r2SCAN meta-GGA run on In2O3 with an amorphous structure, O atom (bonded to 4 In; 3.32 Å from the defect) at an O vacancy holding one H (charge +1; as H on metal; the missing O was bonded to 3 In; nearest metals In at 1.9 Å, In at 2.3 Å, In at 2.4 Å, In at 3.4 Å and In at 4.0 Å) (remark: such values missed their lab check; a learned potential made the glass) finished: C_Q(¹⁷O) = 2.66 MHz, electric field gradient asymmetry parameter = 0.49
rev-vdW-DF2 run on NH2N* on N/Ti-terminated TiN(100) finished: d_min(N–Ti), adsorbate N to surface Ti = 1.79 Å, length of the N–N bond in the adsorbed state = 1.43 Å, internal N-H bond length of the adsorbate = 1.03 Å
harmonic transition-state theory on r²SCAN+rVV10//rev-vdW-DF2 run on the reaction SiH3Br* → SiH2Br* + H* on Si-terminated C54-TiSi2(111) (remark: the same calculation in rev-vdW-DF2 missed its lab check on barriers; a pose with a barely broken bond is lower; the saddle is mainly another motion than the bond's breaking) finished: log10(kf/s⁻¹) at 200 °C = 10.8, log10(kf/s⁻¹) at 300 °C = 10.8, log10(kf/s⁻¹) at 400 °C = 10.8
r²SCAN+rVV10 run on a-HfO2 slab with 6.7 surface OH per nm², H2O adsorbed on a full inhibitor layer of 3-hexyne (bound by hexyne + H* → C6H11*; 2.5 per nm²), 1.19 nm² cell (remark: one patch of a glass that a learned potential made) finished: dipole moment change per cell upon adsorption (positive end outward = positive) = -0.06 e Å, zero-point energy correction to the adsorption energy = 0.11 eV, harmonic entropy change of adsorption, ΔS_ads(250 °C, 1 bar) = -154 J/(mol K)
ωB97X-D3(BJ) run on gaseous TaCl4I⁺, doublet, cation of: tetrachloroiodotantalum finished: zero-point energy = 0.169 eV, min. harmonic vib. freq. = 15 cm⁻¹, maximum harmonic wavenumber ν̃_max = 469 cm⁻¹
rev-vdW-DF2 run on Ga in place of one W atom 1.2 Å below the Si-terminated tetragonal WSi2(112) surface, Ga relaxes off the site finished: vertical position of Ga above the clean surface's outermost atoms = 0.77 Å, Ga off-centering distance = 2.02 Å, closest gallium–silicon contact distance = 2.55 Å, net charge on gallium (Bader partitioning) = 0.21 e, maximum host-atom displacement Δr_max = 1.04 Å
PBEsol ΔSCF on r²SCAN+rVV10 geometries run on pristine NiSi(010) in the Pnma setting with b as the smallest lattice parameter, surface Si atom (bonded to 4 Ni and Si, and to Cl of the adsorbate; 0.1 Å above the adsorbate-free surface's top heavy atom) beside reacted MoOCl4 (split into Cl3MoO (on Ni and Si) and Cl (on Si)), coverage 0.89 per nm² (remark: its lab check passed, but had no case like this; the thin slab distorts; the surface is metastable, as it has a lower form; other products may be lower) finished: Si 2p3/2 core-level binding energy relative to EF (calibrated against one experimental peak) = 99.95 eV, XPS chemical shift of Si 2p3/2 from the substrate component = 0.19 eV
r²SCAN+rVV10 run on Si52N56H16 model of Si-rich a-SiN:H with 13% hydrogen content, reaction Si-N + H2O → Si-OH + H-N of one molecule with one Si-N bond, at one 1.75 Å bond picked for a low transition state, with the attacked Si bonded to 3 N and 1 Si, and the leaving N to 1 H and 2 Si at angles of 109° and 123° to the bond, in the product (remark: the glass is a bond-switching model; the attacked bond doesn't fully break) finished: net Bader charge of the silicon atom under attack = 2.67 e, partial charge (Bader) on the leaving N = -1.68 e, Bader charge of the molecule-derived O = -1.43 e, net atomic charge of the transferred H from Bader analysis = 0.46 e
r²SCAN+rVV10 run on single adsorbed cobalt atom on bare (0001)-oriented theta-TaN terminated by its tantalum plane (remark: this method missed its lab check on barriers; the program warned about an electronic state; functionals disagree on its spin; the slab's magnetism may be an artefact) finished: Ea for hopping along the fast-diffusion direction = 0.197 eV
RPBE-D3//r²SCAN+rVV10 run on OsCp2 adsorbed on α-cristobalite SiO2(101) with 4.9 single silanols per nm², coverage 0.61 per nm², intact (remark: the same calculation in r2SCAN+rVV10 missed its lab check) finished: adsorption energy (negative if bound) = -0.79 eV
DFT (PBEsol) run on interstitial O in a stack of amorphous SiO2 sandwiched between W(110) electrodes, with an excess of 1.8 O per nm², 1.2 Å from the electrode's outer plane at interface 1, 8.8×10¹³ per cm² (remark: one site in one model) finished: number of electrons the electrode gains from the defect, from Bader analysis = -1.03, oxygen Bader charge = -1.11 e
LC-ωPBE-D3(BJ)/SMD//B3LYP-D4 run on rupture of the Si–O bond of Si(OSiH3)F2-OSiH3 (a molecular model of SiO2) on attack by acetic acid in water, 3 further explicit waters, etchant at 1 mol/L, associative path (remark: this method missed its lab check) finished: ΔG of the reactant complex vs. separated reactants (25 °C) = 29.5 kJ/mol, ΔG(INT) vs. separated reactants (adduct, 25 °C) = 50.0 kJ/mol, Gibbs free energy of TS2 (Si–O bond cleavage with 2 H transfers) relative to the separated reactants at 25 °C = 82.4 kJ/mol, free energy of the product complex with respect to the isolated reactants at 25 °C = 61.8 kJ/mol
HSE06 on r²SCAN+rVV10 geometries run on non-polar orthorhombic (Pbcn) Hf0.5Zr0.5O2 with Sb on 6.25% of the cation sites and compensating vacancies on 1.56% of the O sites, stress-free, one quasi-random Hf15Zr15Sb2O63 cell (remark: not checked against measurements) finished: HOMO energy relative to the polar Pca2_1 phase, anion-aligned = 0.17 eV, CBM position referenced to the CBM of the polar Pca21 phase, using anion alignment = 0.00 eV
PBEsol on r²SCAN geometries run on Ta4N3 (tantalum nitride) (I4/mmm), W solute, an ordered alloy, rich limits set by the pure elements or spontaneous vacancies, ignoring other compounds (remark: not checked against measurements) finished: equilibrium activation energy for diffusion by the interstitial mechanism, relative to its most stable site (Ta-rich limit) = 10.45 eV, equilibrium activation energy for diffusion by the interstitial mechanism, relative to its most stable site (N-rich limit) = 11.46 eV
transition-state theory on PBE0-D3(BJ) with Lindemann falloff run on the gas-phase reaction Al(C2H5)F2 → AlHF2 + C2H4 (remark: the same calculation in ωB97M-V missed its lab check on main-group rates) finished: log10 k (s⁻¹) at 300 °C in 100 Pa N2 = -2.4
rev-vdW-DF2 run on CH3CCHCCH2 on the Al-terminated (001) surface of θ-phase CuAl2 finished: d_min(C–Al), adsorbate C to surface Al = 1.98 Å, length of the longest C-C bond within the adsorbed species = 1.53 Å
PBE0-D3(BJ)//ωB97X-D3(BJ) run on gas-phase dissociative ionization e⁻ + AlMe2(NEtMe) → AlMe2⁺ + NEtMe + 2 e⁻ (remark: not checked against measurements) finished: thermochemical threshold at 0 K = 10.01 eV
ωB97M-V//ωB97X-D3(BJ) run on gas-phase fragmentation of the CF3CH2I⁻ anion to F⁻ and neutral CH2ICF2, parent molecule: 1,1,1-trifluoro-2-iodoethane (remark: not checked against measurements) finished: energy change on dissociation at 0 K = 2.98 eV
HISS run on H_i near the a-HfO2/a-SiO2 interface, 5.5 Å into the amorphous HfO2 from interface 2, bonded to 1 O at charge +2, bonded to 3 Hf at charge -1 (remark: one site in one model; the H stays a proton, with its electrons on the stack's own atoms; a charge may be bound only by the small cell; the same calculation in HSE06 missed its lab check) finished: effective Hubbard correlation energy U of the defect at charge +1 = 5.82 eV
scalar-relativistic CCSD(T) run on silicon–zirconium neutral-atom pair in isolation, lowest electronic state found, spin-unrestricted (remark: unlike r2SCAN's) finished: net number of unpaired electrons at 1.4 Å = 0.00, net number of unpaired electrons at 1.5 Å = 0.00, net number of unpaired electrons at 2.2 Å = 2
RPBE//rev-vdW-DF2 run on CHCHC* → CHC* + CH* on Ni(111) (remark: not checked against measurements) finished: ΔE_rxn (species adsorbed separately) = -0.03 eV
r2SCAN meta-GGA run on B4 zinc oxide, point defect Er(Zn), charge +1 finished: separation between the erbium atom and each of its 3 nearest oxygen atoms = 2.10 Å, force constant k of the Er–O stretch (3 nearest O atoms) = 11.4 eV/Å², 4th shortest Er–O interatomic distance = 2.12 Å, Er–O stretching force constant for the 4th nearest O atom = 9.8 eV/Å²
RPBE run on single copper adatom on W(110) whose surface layer is a quarter In (remark: the same calculation in r2SCAN+rVV10 missed its lab check on metal adatoms; the added element's arrangement is assumed) finished: energy of adsorption from the free atom (negative for stable adsorption) = -2.966 eV
ωB97M-V//ωB97X-D3(BJ) run on gaseous RhO3, name: rhodium trioxide (remark: spin-contaminated) finished: spin degeneracy of the electronic ground state = 2